Computed values

Compound & Symmetry & System & Method & Energy relative to the unstrained cell [meV/atom] & Mean in-plane stress, positive in tension [GPa] \\
\hline
Ni5In3 & Cmmm, no. 65 & (010) biaxial strain, ε = +1.6% & HSE06 & 3.348 & 2.389 \\